Mn₂CoN (No. 187), keeping the Mn₂IrN lattice
functional: r2SCAN
net spin moment: 1.89 μ_B/atom

Ce2CuRuSi2 (P-4m2)
functional: TASK
net spin moment: 0.47 μ_B/atom